Simulation summary

[r2SCAN] Ru substituting for Si at the (112)[1-10] symmetric tilt grain boundary in C11b MoSi2, one solute atom per 0.82 nm² (remark: not checked against measurements): solute-induced change in the work of separation per solute atom in the Rice-Wang model, lowest-energy site on either fracture surface (negative = embrittling) = 0.04 eV, ΔW_sep per unit area with the solute on its preferred fracture surface, at the most stable site = 0.01 J/m², surface segregation energy from a substitutional site in bulk MoSi₂, solute at its most stable site on either fracture surface (negative if bound) = -2.65 eV